Computed values

| Crystal | Symmetry | Method | Result |
|---|---|---|---|
| MgIn₂Al | No. 119 | DFT (r2SCAN) | per-atom electron population of the occupied In(5s) states 1.3; barycentre of the filled part of the In 5s band referenced to the Fermi energy -5.16 eV; per-atom electron population of the occupied In(5p) states 2.2; barycentre of the filled part of the In 5p band referenced to the Fermi energy -3.65 eV; per-atom electron population of the occupied Al(3p) states 2.2; barycentre of the filled part of the Al 3p band referenced to the Fermi energy -3.49 eV |
| CsPaB2O6 | Pmn21 | DFT (r2SCAN) | per-atom electron population of the occupied B(2p) states 1.0; band center ε_2p − E_VBM of occupied B states -4.29 eV; per-atom electron population of the occupied O(2p) states 4.8; band center ε_2p − E_VBM of occupied O states -2.38 eV |
| Hf₃GeO₈ | No. 121 | DFT (r2SCAN) | per-atom electron population of the occupied Hf(5d) states 1.6; band center ε_5d − E_VBM of occupied Hf states -3.33 eV; per-atom electron population of the occupied Ge(4s) states 0.6; band center ε_4s − E_VBM of occupied Ge states -7.10 eV; per-atom electron population of the occupied Ge(4p) states 0.9; band center ε_4p − E_VBM of occupied Ge states -4.35 eV |
| La₂HfO₅ | No. 15 | DFT (r2SCAN) | per-atom electron population of the occupied La(5d) states 1.1; band center ε_5d − E_VBM of occupied La states -2.19 eV; per-atom electron population of the occupied La(4f) states 0.2; band center ε_4f − E_VBM of occupied La states -1.25 eV; per-atom electron population of the occupied Hf(5d) states 1.7; band center ε_5d − E_VBM of occupied Hf states -2.59 eV |
| C4H14CdCl2N2O5S | P21 | r2SCAN+rVV10 | per-atom electron population of the occupied Cl(3p) states 5.7; band center ε_3p − E_VBM of occupied Cl states -1.00 eV |
| RbCuAlF6 | Pnma | r2SCAN+U | per-atom electron population of the occupied Rb(4p) states 6.0; band center ε_4p − E_VBM of occupied Rb states -7.69 eV; per-atom electron population of the occupied Cu(3d) states 9.1; band center ε_3d − E_VBM of occupied Cu states -2.71 eV; per-atom electron population of the occupied Al(3p) states 0.5; band center ε_3p − E_VBM of occupied Al states -4.42 eV |
| KTl₂Rh₃F₁₂ | No. 166 | DFT (r2SCAN) | per-atom electron population of the occupied K(3p) states 6.0; band center ε_3p − E_VBM of occupied K states -11.49 eV; per-atom electron population of the occupied Tl(6s) states 1.9; band center ε_6s − E_VBM of occupied Tl states -2.47 eV; per-atom electron population of the occupied Tl(6p) states 0.4; band center ε_6p − E_VBM of occupied Tl states -3.64 eV |
| TaVRhPt | Pmmm | DFT (r2SCAN) | per-atom electron population of the occupied Ta(5d) states 3.9; barycentre of the filled part of the Ta 5d band referenced to the Fermi energy -3.06 eV; per-atom electron population of the occupied V(3d) states 3.8; barycentre of the filled part of the V 3d band referenced to the Fermi energy -1.90 eV; per-atom electron population of the occupied Rh(4d) states 8.2; barycentre of the filled part of the Rh 4d band referenced to the Fermi energy -3.23 eV |
| LaZr₃N₄ | No. 194 | DFT (r2SCAN) | per-atom electron population of the occupied N(2p) states 4.1; barycentre of the filled part of the N 2p band referenced to the Fermi energy -4.64 eV |
| Ba₆Sb₃O₂ | No. 139 | r2SCAN+rVV10 | per-atom electron population of the occupied O(2p) states 5.3; barycentre of the filled part of the O 2p band referenced to the Fermi energy -2.12 eV |
| Y₃Mg₂Cu₃ | No. 193 | DFT (r2SCAN) | per-atom electron population of the occupied Y(4d) states 2.4; barycentre of the filled part of the Y 4d band referenced to the Fermi energy -1.67 eV; per-atom electron population of the occupied Cu(3d) states 9.7; barycentre of the filled part of the Cu 3d band referenced to the Fermi energy -3.25 eV |
| Ba₃Pt₄In₇ | No. 12 | DFT (r2SCAN) | per-atom electron population of the occupied In(5p) states 2.1; barycentre of the filled part of the In 5p band referenced to the Fermi energy -2.88 eV |